Calculated properties

At the HSE06 level, NiRuMo2 [Cmmm, No. 65] (remark: doubtful: it includes the strain energy of another functional's geometry) shows a formation energy of 0.10 eV/atom.
According to PBEsol, SrLa2SnO6 [R3] has a lowest optical phonon at the zone centre (negative if imaginary) of 108.8 cm⁻¹, a mean electronic relative permittivity of 4.375, a long-wavelength refractive index (mean over directions) of 2.091 and a birefringence (extraordinary less ordinary index) of -0.064.
According to MACE-MPA-0 (machine-learned potential), scheelite-type MoCaO4 (+3% biaxial strain in the (110) plane) has an energy relative to the unstrained cell of 8.458 meV/atom and a mean in-plane stress, positive in tension of 3.107 GPa.
According to PET-OMat-S (machine-learned potential), TaIr [Cmcm] has an elastic Debye temperature of 277.8 K.